Simulation summary

According to HISS + one-dimensional multiphonon theory with HSE06 coupling, the In_{Si}-Feᵢ associate in elemental silicon (Si) (spin state with total moment 4 μB for defect charge +1 and 3 μB for defect charge 0) (remark: from an extrapolated curve; such values missed their lab check badly, and real capture can be far faster) has a direct multiphonon hole capture cross-section at 300 K, charge state 0 of 6.3e-17 cm².

According to HSE06 + one-dimensional multiphonon theory, Hf on Si's site next to Mg on Si's site in β-Si3N4 (space group P63/m) (net spin 0 μB at charge 0 and 1 μB at charge -1) (remark: one vibration describes it poorly; other routes probably dominate; such values missed their lab check badly, and real capture can be far faster) has a direct multiphonon hole capture cross-section at 300 K, charge state -1 of 7e-18 cm², a direct multiphonon hole capture cross-section at 150 K, charge state -1 of 7.2e-22 cm², a direct multiphonon hole capture cross-section at 450 K, charge state -1 of 1.8e-16 cm², a direct multiphonon hole capture coefficient at 300 K for the defect in charge state -1 of 8.1e-11 cm³/s and an activation energy of the hole capture cross section near 300 K for charge state -1 of 0.25 eV.

According to HSE06 + one-dimensional multiphonon theory, the C_{O}-V_{O} associate in monoclinic hafnium(IV) oxide (space group P2₁/c, no. 14) (O sites: CN = 4 to Hf, d_avg = 2.20 Å, and CN = 3 to Hf, d_avg = 2.08 Å, M = 0 μB (q = +2), 1 μB (q = +1), metastable at q = +1) (remark: it has rearranged away from the named sites; one charge is never the lowest (negative U); one vibration describes it poorly; from an extrapolated curve; near or past the s-wave limit, so it only shows fast capture; such values missed their lab check badly, and real capture can be far faster) has a direct NMP electron capture cross section, 300 K, charge state +2 of 2.9e-13 cm², a direct NMP electron capture cross section, 150 K, charge state +2 of 5.7e-13 cm², a direct NMP electron capture cross section, 450 K, charge state +2 of 1.9e-13 cm², an electron capture coefficient Cn at 300 K by direct multiphonon capture, initial charge state +2 of 2.7e-06 cm³/s and an activation energy of the electron capture cross-section near 300 K, charge state +2 of -0.03 eV.

At the r2SCAN + one-dimensional multiphonon theory with HSE06 coupling level, the B_{C}-Mg_{Si} associate in 4H-carborundum (quasi-cubic (k) C and Si sites, total magnetic moment 0 μ_B for q = -1 and 1 μ_B for q = -2, metastable configuration for q = -1) (remark: other routes probably dominate; depends on where the coupling is taken; such values missed their lab check badly, and real capture can be far faster) shows a direct multiphonon hole capture cross-section at 300 K, charge state -2 of 1.3e-20 cm².

At the HSE06 + one-dimensional multiphonon theory level, Cd on Mg's site in MgO (space group Fm-3m) (net spin 1 μB at charge +1 and 0 μB at charge 0) (remark: such values missed their lab check badly, and real capture can be far faster) shows a direct multiphonon hole capture cross-section at 300 K, charge state 0 of 4.2e-18 cm², a direct multiphonon hole capture cross-section at 150 K, charge state 0 of 5e-18 cm², a direct multiphonon hole capture cross-section at 450 K, charge state 0 of 4.4e-18 cm², a direct multiphonon hole capture coefficient at 300 K for the defect in charge state 0 of 3.3e-11 cm³/s and an activation energy of the hole capture cross section near 300 K for charge state 0 of 0.00 eV.

At the HISS + one-dimensional multiphonon theory with HSE06 coupling level, the B_{Ga}-Li_{Ga} associate in gallium mononitride (GaN) (net magnetization 1 μB (q = +1), 0 μB (q = 0), metastable geometry for q = 0) (remark: the same atoms are lower as another defect; from an extrapolated curve; such values missed their lab check badly, and real capture can be far faster) shows a direct multiphonon hole capture cross-section at 300 K, charge state 0 of 2e-16 cm².

According to HISS + one-dimensional multiphonon theory with HSE06 coupling, Ag_{In} in cubic diindium trioxide (In site in a shell of 6 O, mean radius 2.18 Å, charge states +1 and 0 with net moments of 1 μB and 0 μB respectively, the 0 state being metastable) (remark: other routes probably dominate; such values missed their lab check badly, and real capture can be far faster) has a direct NMP electron capture cross section, 300 K, charge state +1 of 6.3e-19 cm².

According to HISS + one-dimensional multiphonon theory with HSE06 coupling, Fe_{Zr} in monoclinic zirconium(IV) oxide (spin state with total moment 6 μB for defect charge +2 and 5 μB for defect charge +1) (remark: the host also self-traps holes; such values missed their lab check badly, and real capture can be far faster) has a direct multiphonon hole capture cross-section at 300 K, charge state +1 of 1.1e-17 cm².

According to HISS + one-dimensional multiphonon theory with HSE06 coupling, La_{Al} in sapphire (aluminum(III) oxide) (spin state with total moment 2 μB for defect charge +2 and 1 μB for defect charge +1) (remark: the carrier changes its orbital on the way; from an extrapolated curve; such values missed their lab check badly, and real capture can be far faster) has a direct multiphonon hole capture cross-section at 300 K, charge state +1 of 2.9e-19 cm².

According to HSE06 + one-dimensional multiphonon theory, C on O's site next to interstitial Li in α-quartz SiO2 (space group P3221) (net spin 1 μB at charge +2 and 2 μB at charge +1, in a metastable form at charge +1) (remark: one charge is never the lowest (negative U); the pair isn't bound at some charges; one vibration describes it poorly; from an extrapolated curve; near or past the s-wave limit, so it only shows fast capture; such values missed their lab check badly, and real capture can be far faster) has a direct NMP electron capture cross section, 300 K, charge state +2 of 1.6e-13 cm², a direct NMP electron capture cross section, 150 K, charge state +2 of 2.4e-13 cm², a direct NMP electron capture cross section, 450 K, charge state +2 of 1.4e-13 cm², an electron capture coefficient Cn at 300 K by direct multiphonon capture, initial charge state +2 of 2.7e-06 cm³/s and an activation energy of the electron capture cross-section near 300 K, charge state +2 of -0.01 eV.

According to HISS + one-dimensional multiphonon theory with HSE06 coupling, K on Al's site in wurtzite AlN (space group P63mc) (net spin 0 μB at charge 0 and 1 μB at charge -1) (remark: the spin is unsure; may be a broken-symmetry spin state; from an extrapolated curve; other routes probably dominate; depends on where the coupling is taken; such values missed their lab check badly, and real capture can be far faster) has a direct multiphonon hole capture cross-section at 300 K, charge state -1 of 2.9e-17 cm².

According to HISS + one-dimensional multiphonon theory with HSE06 coupling, the Sn_{Ga}-V_{Zn} associate in indium gallium zinc oxide (InGaZnO₄) (space group P2/m, no. 10) (cation-ordered structure, total magnetic moment 1 μB for q = 0 and 0 μB for q = -1) (remark: one charge is never the lowest (negative U); from an extrapolated curve; near or past the s-wave limit, so it only shows fast capture; such values missed their lab check badly, and real capture can be far faster) has a direct multiphonon hole capture cross-section at 300 K, charge state -1 of 4.7e-13 cm².

At the DD-r2SCAN + one-dimensional multiphonon theory with HSE06 coupling level, Inᵢ in indium monophosphide (InP) (spin state with total moment 0 μB for defect charge +3 and 1 μB for defect charge +2) (remark: other routes probably dominate; such values missed their lab check badly, and real capture can be far faster) shows a direct NMP electron capture cross section, 300 K, charge state +3 of 1.5e-22 cm².

At the HSE06 + one-dimensional multiphonon theory level, Ni on Ti's site in rutile TiO2 (space group P42/mnm) (net spin 0 μB at charge 0 and 1 μB at charge -1) (remark: the same atoms are lower as another defect; the spin is unsure; a lower electronic state was found; depends on the cell's size; the host also self-traps holes; other routes probably dominate; such values missed their lab check badly, and real capture can be far faster) shows a direct multiphonon hole capture cross-section at 300 K, charge state -1 of 1e-19 cm², a direct multiphonon hole capture cross-section at 150 K, charge state -1 of 5.1e-20 cm², a direct multiphonon hole capture cross-section at 450 K, charge state -1 of 1.5e-19 cm², a direct multiphonon hole capture coefficient at 300 K for the defect in charge state -1 of 7.5e-13 cm³/s and an activation energy of the hole capture cross section near 300 K for charge state -1 of 0.03 eV.

According to HSE06 + one-dimensional multiphonon theory, the Te_{As}-V_{Ga} associate in gallium monoarsenide (GaAs) (spin state with total moment 2 μB for defect charge 0 and 1 μB for defect charge -1) (remark: from an extrapolated curve; such values missed their lab check badly, and real capture can be far faster) has a direct multiphonon hole capture cross-section at 300 K, charge state -1 of 6.8e-14 cm², a direct multiphonon hole capture cross-section at 150 K, charge state -1 of 3.2e-14 cm², a direct multiphonon hole capture cross-section at 450 K, charge state -1 of 8.5e-14 cm², a direct multiphonon hole capture coefficient at 300 K for the defect in charge state -1 of 1e-06 cm³/s and an activation energy of the hole capture cross section near 300 K for charge state -1 of 0.02 eV.

At the DD-r2SCAN + one-dimensional multiphonon theory with HSE06 coupling level, N on O's site in hexagonal La2O3 (space group P-3m1) (net spin 1 μB at charge +4 and 2 μB at charge +3, in a metastable form at charge +4) (remark: may be a broken-symmetry spin state; one charge is never the lowest (negative U); the host also self-traps holes; other routes probably dominate; the repulsion is overstated; such values missed their lab check badly, and real capture can be far faster) shows a direct multiphonon hole capture cross-section at 300 K, charge state +3 of 1.8e-21 cm².

At the HISS + one-dimensional multiphonon theory with HSE06 coupling level, Ge_{P} in gallium monophosphide (GaP) (spin state with total moment 1 μB for defect charge 0 and 0 μB for defect charge -1) (remark: from an extrapolated curve; near or past the s-wave limit, so it only shows fast capture; such values missed their lab check badly, and real capture can be far faster) shows a direct multiphonon hole capture cross-section at 300 K, charge state -1 of 3.7e-13 cm².

At the HISS + one-dimensional multiphonon theory with HSE06 coupling level, the W_{Hf}-Hᵢ associate in ordered Hf₀.₅Zr₀.₅O₂ (space group Pc, no. 7) (net magnetization 2 μB (q = -1), 1 μB (q = -2), metastable geometry for q = -2) (remark: such values missed their lab check badly, and real capture can be far faster) shows a direct NMP electron capture cross section, 300 K, charge state -1 of 1.9e-16 cm².

According to HISS + one-dimensional multiphonon theory with HSE06 coupling, Os on Zn's site in wurtzite ZnO (space group P63mc) (net spin 1 μB at charge +3 and 0 μB at charge +2) (remark: other routes probably dominate; depends on where the coupling is taken; such values missed their lab check badly, and real capture can be far faster) has a direct NMP electron capture cross section, 300 K, charge state +3 of 5.2e-19 cm².

According to HSE06 + one-dimensional multiphonon theory, Ti on Ga's site next to a vacancy of O in beta-Ga2O3 (space group C2/m) (on the Ga site with 6 O neighbours at a mean 2.00 Å and the O site with 4 Ga neighbours at a mean 2.01 Å, net spin 0 μB at charge +3 and 1 μB at charge +2) (remark: one charge is never the lowest (negative U); the pair isn't bound at some charges; from an extrapolated curve; other routes probably dominate; such values missed their lab check badly, and real capture can be far faster) has a direct NMP electron capture cross section, 300 K, charge state +3 of 4e-17 cm², a direct NMP electron capture cross section, 150 K, charge state +3 of 7.9e-17 cm², a direct NMP electron capture cross section, 450 K, charge state +3 of 2.7e-17 cm², an electron capture coefficient Cn at 300 K by direct multiphonon capture, initial charge state +3 of 9.1e-10 cm³/s and an activation energy of the electron capture cross-section near 300 K, charge state +3 of -0.03 eV.